DFT-HSE06 run on Na3Ca3AlSb4 (P63mc, No. 186) finished: calculated minimum direct band gap = 1.00 eV, bandgap calculated with spin–orbit coupling (SOC) = 0.88 eV, calculated lowest direct energy gap with spin–orbit effects = 0.88 eV
DFT-HSE06 run on BaEuAg2Te2F2 (P4mm, No. 99) finished: calculated minimum direct band gap = 2.14 eV
DFT-HSE06 run on Ag2Se2O7 (C2/m, No. 12) finished: calculated minimum direct band gap = 2.45 eV, bandgap calculated with spin–orbit coupling (SOC) = 1.93 eV
DFT-HSE06 run on K3Tl3NiF8 (R-3m) finished: calculated minimum direct band gap = 4.48 eV, bandgap calculated with spin–orbit coupling (SOC) = 4.23 eV
GW (G0W0 from r²SCAN) run on AgCd2AlSe4 (I-42m, No. 121) finished: calculated minimum direct band gap = 2.05 eV, quasi-particle pole strength at the valence band top = 0.77, quasiparticle renormalization factor Z at the CBM = 0.81, bandgap calculated with spin–orbit coupling (SOC) = 2.00 eV, calculated lowest direct energy gap with spin–orbit effects = 2.00 eV
DFT-HSE06 run on K2NaInBr6 (P21/c, No. 14) finished: calculated minimum direct band gap = 3.90 eV, bandgap calculated with spin–orbit coupling (SOC) = 3.72 eV, calculated lowest direct energy gap with spin–orbit effects = 3.73 eV
DFT-HSE06 run on monazite-type LaAsO4 (P21/c, No. 14) finished: calculated minimum direct band gap = 6.47 eV, bandgap calculated with spin–orbit coupling (SOC) = 6.35 eV
DFT-HSE06 run on C10H8CdN2O2S2 (P21/c, No. 14) finished: calculated minimum direct band gap = 3.35 eV, bandgap calculated with spin–orbit coupling (SOC) = 3.03 eV
DFT-HSE06 run on zircon-type PaSiO4 finished: calculated minimum direct band gap = 2.73 eV
DFT-HSE06 run on Ga3AsS3 (Cm, No. 8) finished: calculated minimum direct band gap = 1.91 eV, bandgap calculated with spin–orbit coupling (SOC) = 1.75 eV
DFT-HSE06 run on RbNp2Cl7 (Cmmm, No. 65) finished: calculated minimum direct band gap = 3.55 eV
r²SCAN+rVV10 run on UHBr2 (R3m) finished: calculated minimum direct band gap = 1.13 eV, bandgap calculated with spin–orbit coupling (SOC) = 0.96 eV
r²SCAN+rVV10 run on Lu(ClO4)3·3H2O (P-1, No. 2) finished: calculated minimum direct band gap = 6.53 eV
DFT-HSE06 run on pre-perovskite PbTiO3 (I4/m) finished: calculated minimum direct band gap = 3.51 eV, bandgap calculated with spin–orbit coupling (SOC) = 3.46 eV, calculated lowest direct energy gap with spin–orbit effects = 3.46 eV
DFT-HSE06 run on C7H6ClNO3S (P21/c, No. 14) finished: calculated minimum direct band gap = 2.93 eV, bandgap calculated with spin–orbit coupling (SOC) = 2.93 eV
DFT-HSE06 run on Cs2SiTeSeS (C2/m, No. 12) finished: calculated minimum direct band gap = 3.14 eV, bandgap calculated with spin–orbit coupling (SOC) = 2.93 eV, calculated lowest direct energy gap with spin–orbit effects = 3.05 eV